Computed values

* orthorhombic O6 Re1 W1 (space group Cmmm): PET-OMAD-S (machine-learned potential) bulk modulus 183 GPa
* orthorhombic Ir2 Nb1 O8 Ru1 (space group Cmmm): MACE-MPA-0 (machine-learned potential) bulk modulus 238 GPa